First-principles data

crystal; space group; method; remark; result
BaSrMnSbO6; F-43m, #216; GGA-PBEsol; -; volume 13 Å³ per atom
MnCoAl4O8; F-43m; r²SCAN; not the ground state; mean electron mass 4.68 electron masses